{"formula": "Nb3Al2C", "sg": "P4132, cubic", "xc": "optB88-vdW", "remark": "doubtful: it includes the strain energy of another functional's geometry", "formation energy [eV/atom]": -0.50}
{"formula": "ordered MgPt2Al0.5Ga1.5", "sg": "Fmm2, orthorhombic", "xc": "DFT (PBEsol)", "density of states within about 0.4 eV of the Fermi level [states/eV per atom]": 0.347, "energy of mixing from MgPt2Ga2 and MgPt2Al2 in the Pmmn structure [meV/atom]": -0.404}
{"formula": "La3Pt4Ge2", "sg": "C2/m, monoclinic", "case": "(001) facet, slab thickness = 16.5 Å", "xc": "BEEF-vdW", "work function [eV]": 3.80}
{"formula": "Pd2Zn3", "sg": "R-3m, rhombohedral", "case": "point defect Ga_{Zn} (next to 6 Pd and 8 Zn), 1 of 21 replaced", "xc": "MS1", "remark": "doubtful: it includes the strain energy of another functional's geometry", "substitution energy [eV]": -0.48}
{"formula": "InAl3Ga2Se5S", "sg": "Cm, monoclinic", "xc": "r²SCAN-L", "remark": "doubtful: it includes the strain energy of another functional's geometry", "energy of mixing from InGa5Se5S and InAl5Se5S in the Cm structure [meV/atom]": -20.09}
{"formula": "MnFeNiGa", "sg": "F-43m", "xc": "HSE06 hybrid DFT", "remark": "doubtful", "volume [Å³/atom]": 13.1}
{"formula": "CoAs2O6", "sg": "P-31m, trigonal", "case": "(10-11) facet, slab thickness = 6.1 Å", "xc": "DFT (PBEsol)", "remark": "not the ground state", "magnetic moment [μB/atom]": 0.33}
{"formula": "HRhS2", "sg": "Pmn21, orthorhombic", "case": "nanosheet, 2 layers thick", "xc": "TPSS", "calculated smallest direct gap [eV]": 0.747}
{"formula": "SrO2", "sg": "Cmcm", "xc": "DFT (PBEsol)", "formation energy [eV/atom]": -1.95, "experiment": "SrO2 (I4/mmm): formation enthalpy -153.6 kcal/mol (298 K)"}
{"formula": "PbSiGe3O9", "sg": "P-6c2, hexagonal", "xc": "DFT (PBEsol)", "formation energy [eV/atom]": -1.87}
{"formula": "La3Ir8In", "sg": "R3m, rhombohedral", "case": "point defect Ga_{In}, 1 of 4 replaced", "xc": "r²SCAN+SOC", "remark": "doubtful: it includes the strain energy of another functional's geometry", "substitution energy [eV]": 0.27}
{"formula": "Co2PdNi6", "sg": "C2/m, monoclinic", "xc": "DFT (PBEsol)", "magnetic moment [μB/atom]": 0.85}
{"formula": "Pd4Au3", "sg": "Immm, orthorhombic", "case": "(010) facet, slab thickness = 9.9 Å", "xc": "optB88-vdW", "density of states within about 0.2 eV of the Fermi level [states/eV per atom]": 1.265}
{"formula": "Mg4NbSbAs6", "sg": "Cm, monoclinic", "xc": "r2SCAN meta-GGA", "mean distance from Sb to its 4 nearest neighbours [Å]": 2.590, "mean distance from Nb to its 4 nearest neighbours [Å]": 2.478}
{"formula": "ordered La4PtSeTe1.5S0.5", "sg": "C2/m, monoclinic", "xc": "r2SCAN meta-GGA", "mean distance from S to its 6 nearest neighbours [Å]": 3.177, "mean distance from Te to its 6 nearest neighbours [Å]": 3.184}
{"formula": "Na3SmBr6", "sg": "R-3, rhombohedral", "xc": "SevenNet-0 (machine-learned potential)", "shear modulus (Hill average) [GPa]": 6.77, "Young's modulus (Hill average) [GPa]": 17.77, "elastic constant C11 [GPa]": 22.09, "elastic constant C12 [GPa]": 10.13, "elastic constant C13 [GPa]": 13.10, "elastic constant C33 [GPa]": 28.25}
{"formula": "Mg2PdNi", "sg": "P4/mmm", "case": "Cd substituting for Mg, 1 in 16", "xc": "DFT (PBEsol)", "density of states within about 0.4 eV of the Fermi level [states/eV per atom]": 0.358}
{"formula": "ScGeBiTe4", "sg": "R3m, rhombohedral", "case": "nanosheet, number of layers: 1", "xc": "rev-vdW-DF2", "remark": "doubtful", "electron affinity [eV]": 4.99}
{"formula": "Ti2Pd2InSb", "sg": "Fdd2, orthorhombic", "case": "point defect Sn_{In}, 1 of 4 replaced", "xc": "HSE06 hybrid DFT", "remark": "doubtful: the k-mesh, or the interpolation on it, may be too coarse", "calculated widest gap near the Fermi level [eV]": 0.653}
{"formula": "YAg2Al", "sg": "Fm-3m, cubic", "case": "(110) facet, slab thickness = 4.8 Å", "xc": "r²SCAN+rVV10", "density of states within about 0.2 eV of the Fermi level [states/eV per atom]": 0.461}
{"formula": "MnPdNiGa", "sg": "I-4m2, tetragonal", "case": "point defect Si_{Ga}, doped with 12.5% silicon", "xc": "DFT (PBEsol)", "density of states within about 0.4 eV of the Fermi level [states/eV per atom]": 0.498, "spin polarisation near the Fermi level [%]": -16.78, "net spin moment of the cell [μB]": 32.7, "largest spin moment on one atom [μB]": 3.545}
{"formula": "SnO (tin(II) oxide)", "sg": "P212121, orthorhombic", "case": "(010) facet, slab thickness = 13.6 Å", "xc": "r²SCAN+D3(BJ)-ATM", "electron affinity [eV]": 3.66, "experiment": "SnO (P4/nmm): electron affinity 3.8 eV (printed film about 4 nm thick, UPS)"}
{"formula": "Sc2SSe2", "sg": "Immm", "case": "As substituting for Se, 10% As", "xc": "r2SCAN meta-GGA", "lattice constant a [Å]": 3.704, "lattice constant b [Å]": 5.409, "lattice constant c [Å]": 11.58, "mean distance from the doped site to its 4 nearest neighbours [Å]": 2.744, "change in volume per atom [%]": 0.029}
{"formula": "Pt2BiSbAs2", "sg": "P21, monoclinic", "xc": "HSE06 hybrid DFT", "remark": "doubtful: it includes the strain energy of another functional's geometry", "formation energy [eV/atom]": -0.54}
{"formula": "NiAl5", "sg": "P-3m1, trigonal", "case": "(11-20) facet, slab thickness = 7.0 Å", "xc": "r2SCAN meta-GGA", "surface energy [J/m2]": 1.25}
{"formula": "TiVC2", "case": "(11-20) film, about 7 Å thick (on the ordered crystal's own axes), with W for the outermost V", "xc": "DFT (PBEsol)", "density of states within about 0.2 eV of the Fermi level [states/eV per atom]": 0.613}
{"formula": "SrCa2Ir", "sg": "Cmcm, orthorhombic", "case": "(001) facet, slab thickness = 9.2 Å", "xc": "r²SCAN+SOC", "density of states within about 0.2 eV of the Fermi level [states/eV per atom]": 0.458}
{"formula": "MgCd6SeTe6", "sg": "R3m, rhombohedral", "xc": "DFT (PBEsol)", "bulk modulus [GPa]": 41}
{"formula": "Hf2Ni2AlSb", "sg": "Fdd2, orthorhombic", "case": "point defect Nb_{Hf}, 1 of 8 replaced", "xc": "DFT-LDA", "calculated widest gap near the Fermi level [eV]": 0.510, "calculated gap between filled and empty levels [eV]": 0.000}
{"formula": "ZrAuGa", "sg": "P-6m2, hexagonal", "case": "(11-20) facet, slab thickness = 8.7 Å", "xc": "optB88-vdW", "work function [eV]": 4.65}
{"formula": "Zr3Zn4Se", "sg": "I4/mcm, tetragonal", "case": "point defect S_{Se}, 1 of 4 replaced", "xc": "r²SCAN+SOC", "density of states within about 0.4 eV of the Fermi level [states/eV per atom]": 0.471}
{"formula": "ReSTe", "sg": "P-1", "case": "sheet, 1 layer", "xc": "DFT-LDA", "electron affinity [eV]": 4.19}